* beta-Ga2O3 [C2/m], Be on Ga's site next to Mg on Ga's site, charge -1, spin 1/2, on the Ga site with 4 O at a mean 1.84 Å and the Ga site with 6 O at a mean 2.00 Å, about C1 symmetry, nucleus: Mg with 6 O at 2.00 to 2.17 Å, part of the defect, 2.17 Å from the atom with the most spin: DD-PBE0 on HSE06 geometries quadrupole coupling eQVzz/h of ²⁵Mg -5.85 MHz, net spin on the atom (in its Voronoi cell) -0.004 electrons
* MgO [Fm-3m], Pt incorporated on the Mg sublattice (Pt_Mg), charge 0, spin 1, about Oh symmetry, nucleus: Mg with 6 O at 2.10 to 2.12 Å, 2.99 Å from the atom with the most spin, mean of 12 alike: PBEsol on HSE06 geometries quadrupole coupling eQVzz/h of ²⁵Mg 1.59 MHz, net spin on the atom (in its Voronoi cell) -0.002 electrons
* zinc-blende GaP, Mg–vacancy defect pair (Mg_Ga–Va_P), charge -3, spin 1/2, about Cs symmetry, nucleus: Mg with 3 P at 2.59 to 2.64 Å and 3 Ga at 2.80 to 2.95 Å, part of the defect, 2.94 Å from the atom with the most spin: DD-PBE0 on HSE06 geometries quadrupole coupling eQVzz/h of ²⁵Mg -2.73 MHz, net spin on the atom (in its Voronoi cell) 0.065 electrons
* hexagonal GaN, Mg–F defect pair (Mg_Ga–F_i), charge -1, spin 1/2, about Cs symmetry, nucleus: Mg with 1 F at 1.85 Å and 3 N at 2.00 to 2.04 Å, part of the defect, 2.88 Å from the atom with the most spin: r2SCAN on HSE06 geometries quadrupole coupling eQVzz/h of ²⁵Mg 23.3 MHz, net spin on the atom (in its Voronoi cell) 0.002 electrons
* bixbyite In2O3, Ge–Mg defect pair (Ge_In–Mg_In), charge +1, spin 1/2, on the In site with 6 O at a mean 2.18 Å and the In site with 6 O at a mean 2.19 Å, about C1 symmetry, nucleus: Mg with 6 O at 2.09 to 2.28 Å, part of the defect, 2.12 Å from the atom with the most spin: r2SCAN on HSE06 geometries (remark: a lower, rearranged state exists) quadrupole coupling eQVzz/h of ²⁵Mg 5.78 MHz, net spin on the atom (in its Voronoi cell) -0.007 electrons
* wurtzite AlN [P63mc], Mg on Al's site next to Mg on Al's site, charge +1, spin 3/2, about C1 symmetry, nucleus: Mg with 4 N at 1.97 to 2.12 Å, part of the defect, 2.09 Å from the atom with the most spin: HSE quadrupole coupling eQVzz/h of ²⁵Mg -17.6 MHz, field-gradient asymmetry η 0.34, net spin on the atom (in its Voronoi cell) 0.045 electrons, net s spin on the atom (in its PAW sphere) -0.008 electrons, net p spin on the atom (in its PAW sphere) 0.018 electrons, net d spin on the atom (in its PAW sphere) 0.011 electrons
* h-BN [P63/mmc], Mg on B's site next to interstitial H, at the measured lattice, charge -1, spin 1/2, about Cs symmetry, nucleus: Mg with 4 N at 1.95 to 2.25 Å and 1 H at 2.07 Å, part of the defect, 2.36 Å from the atom with the most spin: r2SCAN on HSE06 geometries (remark: this charge is never the stable one) quadrupole coupling eQVzz/h of ²⁵Mg 16.5 MHz, net spin on the atom (in its Voronoi cell) 0.174 electrons
* alpha-Al2O3 [R-3c], Ca on Al's site next to Mg on Al's site, charge -1, spin 1/2, about C1 symmetry, nucleus: Mg with 6 O at 1.91 to 2.21 Å, part of the defect, 1.99 Å from the atom with the most spin: DD-PBE0 on HSE06 geometries quadrupole coupling eQVzz/h of ²⁵Mg 7.17 MHz, net spin on the atom (in its Voronoi cell) -0.005 electrons